Calculated properties

We ran HSE06+D3 on LaSBr (Pbca, No. 61) and found that its HSE06 maximum zone-center phonon frequency without the non-analytical term correction is 324 cm^-1, its dS/dΩ of the strongest Raman line with ω > 50 cm⁻¹ (HSE06) is 265.9 10⁻⁹ per cm and steradian, its strongest-peak-to-total Raman area ratio A$_{peak}$/A$_{total}$ (HSE06) is 32 %, its sum of HSE06 scattering efficiencies of all Raman peaks above 50 cm⁻¹ excluding longitudinal optical phonons is 822.7 10⁻⁹ per cm and steradian and its wavenumber of the most intense Raman band calculated with HSE06 is 200 cm^-1.

We ran DFT (r2SCAN) on the (1 1 0) surface of intermetallic Nb$_{8}$V (I4/mmm, No. 139) and found that its surface formation energy is 2.22 J/m2.

We ran DFT (r2SCAN) on zirconium palladium antimonide (ZrPdSb) (Pnma, No. 62) and found that its formation energy from the elements is -0.80 eV atom⁻¹.

We ran HSE06, on the structure from r2SCAN+U, of the electrons alone, at long wavelengths on scandium vanadium oxide (ScV$_{2}$O$_{6}$) (Cm, No. 8) and found that its optical birefringence is 0.112 and its refractive index n is 2.025.

When intermetallic KSn$_{2}$ (P$\bar{3}$m1, No. 164) is calculated with DFT (r2SCAN), the calculated band gap is 0.00 eV.

When the (1 0 0) surface of hafnium silicide (Hf$_{3}$Si$_{2}$) (P4/mbm, No. 127) is calculated with DFT (r2SCAN), the vacuum work function is 3.75 eV.

We ran DFT (r2SCAN) on holmium neptunium oxide (Ho$_{6}$NpO$_{12}$) (R$\bar{3}$, No. 148) and found that its compression modulus is 156 GPa.

We ran r2SCAN+rVV10 on intermetallic Ba$_{2}$SnBi$_{2}$ (Immm, No. 71) and found that its principal plasma energy ratio ħω_p,mid/ħω_p,max is 0.63, its solar absorptance of a flat surface is 53 %, its visible light transmission (VLT) at 200 nm film thickness is 0.00 %, its negative of the ratio of the real to the imaginary part of the permittivity at 555 nm is 0.00, its reflectance R at λ = 555 nm is 49 % and its difference in reflectivity between polarization directions at a wavelength of 555 nm is 35 points.